{"formula": "MgK2SiSe4", "sg": "I-42m", "xc": "DFT (LDA)", "formation energy [eV/atom]": -0.88}
{"formula": "V2MoO8", "sg": "C2", "xc": "DFT (LDA)", "remark": "doubtful: it includes the strain energy of another functional's geometry", "formation energy [eV/atom]": -2.43}
{"formula": "C20H12As4S4", "sg": "C2/c", "xc": "r2SCAN+D3(BJ)", "directionally averaged hole effective mass (harmonic mean) [m_0]": 3.205, "shear modulus (VRH average) [GPa]": 4.36, "aggregate Young's modulus Y (VRH) [GPa]": 11.32, "Poisson's ratio νH in the Hill approximation": 0.298}
{"formula": "In5P2Bi2Sb", "sg": "C2", "case": "(001)-plane biaxial strain: +1.5%", "xc": "PET-OMAD-S (machine-learned potential)", "elastic strain energy [meV atom⁻¹]": 2.853, "mean in-plane stress (negative in compression) [GPa]": 0.973}
{"formula": "CaPb2Hf3O9", "sg": "Cmmm", "xc": "DFT (r2SCAN)", "remark": "doubtful", "directionally averaged hole effective mass (harmonic mean) [m_0]": 1.647}
{"formula": "FeIr3", "sg": "I4/mmm", "xc": "r2SCAN+rVV10", "average DOS within approximately ±0.2 eV of the Fermi level [states/eV per atom]": 0.664, "average vF [10⁵ m/s]": 4.459, "spin polarization near EF [%]": 3.61, "largest on-site spin moment [μ_B]": 3.200}
{"formula": "LaYZn2Ga2", "sg": "P-3m1", "xc": "MS1", "average DOS within approximately ±0.2 eV of the Fermi level [states/eV per atom]": 0.472}
{"formula": "VRhCoNi", "sg": "Pmmm", "xc": "DFT-PBEsol", "volume per atom [A^3/atom]": 11.6}
{"formula": "TiTa4", "sg": "Fmmm", "xc": "DFT-PBEsol", "theoretical density [g cm⁻³]": 14.68, "mean nearest-neighbor separation [Å]": 2.819, "a [Å]": 3.279, "lattice parameter b [Å]": 4.605, "unit cell dimension c [Å]": 23.11, "d_avg (Ta site to first-shell neighbours) [Å]": 2.951}
{"formula": "Sr2YScAg4Zn4", "sg": "C2/m", "xc": "PET-OMat-S (machine-learned potential)", "lowest q = 0 optical phonon frequency ν_opt (minus sign if imaginary) [cm⁻¹]": 52.72}
{"formula": "Ti2TaMoS8", "sg": "Pmm2", "xc": "GFN1-xTB (tight binding)", "remark": "doubtful: it relaxed to a cell whose proportions differ from the given one's by over 8%", "computed Eg [eV]": 0.00}
{"formula": "Co3Ni7", "sg": "C2/m", "xc": "EAM (force field)", "lowest q = 0 optical phonon frequency ν_opt (minus sign if imaginary) [cm⁻¹]": 110.2}
{"formula": "Pt8SbP2", "sg": "C2/m", "xc": "DFT (LDA)", "computed Eg [eV]": 0.00}
{"formula": "Hf5Si3", "sg": "P63/mcm", "xc": "DFT (LDA)", "average DOS within approximately ±0.4 eV of the Fermi level [states/eV per atom]": 0.499}
{"formula": "GeSeS", "sg": "P4/mbm", "xc": "SevenNet-l3i5 (machine-learned potential)", "formation energy [eV/atom]": -0.03}
{"formula": "Ca2TaN3", "sg": "C2/m", "xc": "DFT-PBEsol", "lowest q = 0 optical phonon frequency ν_opt (minus sign if imaginary) [cm⁻¹]": -50.50}
{"formula": "Sb4SeTe5", "sg": "Imm2", "case": "at a pressure of 1.5 GPa", "xc": "PET-MAD-S 1.6 (machine-learned potential)", "volume per atom [A^3/atom]": 30.1}
{"formula": "Zr3Ti3GaBi2", "sg": "P-62m", "case": "(0001)-plane biaxial strain: +2.4%", "xc": "DFT (r2SCAN)", "a [Å]": 7.523, "unit cell dimension c [Å]": 3.918, "theoretical density [g cm⁻³]": 7.826, "mean nearest-neighbor separation [Å]": 2.788, "minimum distance from Bi to its nearest neighbors [Å]": 2.987, "maximum first-shell Bi–neighbour separation r_max [Å]": 3.048}
{"formula": "HgAlSbSe", "sg": "R3m", "xc": "vdW-DF-cx", "remark": "without LO-TO splitting", "maximum zone-center phonon frequency (no LO-TO splitting) [cm⁻¹]": 338}
{"formula": "C10H10Cl4N2Pt", "sg": "C2/m", "case": "at 3 GPa", "xc": "HSE06+D3(BJ)", "remark": "doubtful", "directionally averaged hole effective mass (harmonic mean) [m_0]": 3.895}
{"formula": "ZrTiSe4", "sg": "P2/m", "xc": "r2SCAN+rVV10+SOC", "computed Eg [eV]": 0.00}
{"formula": "CoIr2Zn", "sg": "P4mm", "xc": "DFT (r2SCAN)", "remark": "doubtful", "shear modulus (VRH average) [GPa]": 111.7, "aggregate Young's modulus Y (VRH) [GPa]": 286.2, "elastic tensor component C11 [GPa]": 418.8, "elastic tensor component C12 [GPa]": 110.0, "elastic tensor component C13 [GPa]": 182.6, "elastic tensor component C33 [GPa]": 229.0}
{"formula": "KNbO3", "sg": "Amm2", "xc": "DFT (LDA)", "remark": "doubtful: a reported test of magnetic order or of stability may not show what is said of it", "computed smallest direct gap [eV]": 3.057}
{"formula": "Mg3VO4", "sg": "Cmmm", "xc": "DFT-PBEsol", "bulk modulus B [GPa]": 172}